Calculated properties

Ta4InSnC2 (P-6m2); LDA; density of states within about 0.2 eV of the Fermi energy: 0.433 states/eV per atom
Ta5Mn4Ir (P4/mmm), +1.2% uniaxial strain along [110]; HSE06; calculated E_gap: 0.0 eV
YPdHg (P-62m); r2SCAN; E_f: -0.8 eV atom⁻¹
BiSbOSe2 (Cmc2_1); WC; calculated minimum direct band gap: 0.748 eV
OsSn2 (I4/mcm), +3% uniaxial strain along [100]; PBEsol; atomic volume: 20 Å^3/atom
cubic perovskite AgNiF3; r2SCAN; net spin moment: 0.0 μB/atom
In2CF2 (P-3m1); LDA; calculated E_gap: 0.0 eV
Sr2Hf2ZrO8 (C2/m); GW (G₀W₀@r2SCAN); calculated E_gap: 6.2 eV
Hg2Pb3S4Se (I-4m2); r2SCAN; hole effective mass (harmonic mean over directions): 0.660 m_0
BaLaS2Cl (P4/nmm); revPBE0; calculated minimum direct band gap: 1.859 eV
Pb2Zn2SSe3 (P3m1); r2SCAN; electron effective mass: 0.42 m_0
Cs2Li2ZrSe4 (C222); HSE06; unit-cell parameter a: 6.396 Å; lattice parameter b: 14.40 Å; lattice parameter c: 6.376 Å; crystallographic density Dx: 3.884 g/cm³; average nearest-neighbor distance ⟨dNN⟩: 2.830 Å
NbWSe5 (P21/m), +2.4% biaxial strain in the (100) plane; HSE06; calculated E_gap: 0.0 eV
In2PAs (Pm), +1.6% biaxial strain in the (001) plane; GFN1-xTB (tight binding); atomic volume: 28 Å^3/atom
AgAl4 (R-3m), -2.4% uniaxial strain along [1-100]; HSE06; atomic volume: 16 Å^3/atom
Na2InBiBr6 (R3); PBEsol; elastic stiffness constant C13: 13.92 GPa; elastic stiffness constant C33: 22.07 GPa; elastic stiffness constant C44: 6.98 GPa; Poisson's ratio (Voigt–Reuss–Hill average): 0.367; polycrystalline longitudinal elastic wave velocity vl: 2.343 km/s; polycrystalline shear wave velocity: 1.075 km/s